Calculated properties

We ran rev-vdW-DF2 on the surface reaction CH$_3$CH$_2$CH$_2$CH$_3$_ads → CH$_3$CH$_2$CH$_2$CH$_2$_ads + H_ads on single-crystal Ru(10$\bar{1}$5) and found that its d$_{TS}$(C-H), breaking bond is 1.53 angstrom, its imaginary frequency of the transition state (magnitude, rigid slab) is 836 cm^-1, its total net Bader charge of the adsorbed species in the TS geometry is -0.12 e and its ZPE correction to the forward barrier is -0.17 eV. When Sn-for-S substitution in a freestanding 1T-phase HfS$_2$ monolayer is calculated with HSE06 (remark: such sites, shapes and spins missed their lab check), the total magnetic moment (spin only) in charge state -1 is 1 μ_B, the separation between the Sn atom and its closest neighbour, Hf, for q = -1 is 2.87 angstrom, the Bader charge on Sn (q = -1) is -0.61 e, the total magnetic moment (spin only) in charge state -2 is 0.0 μ_B, the separation between the Sn atom and its closest neighbour, Hf, for q = -2 is 2.82 angstrom and the Bader charge on Sn (q = -2) is -0.92 e.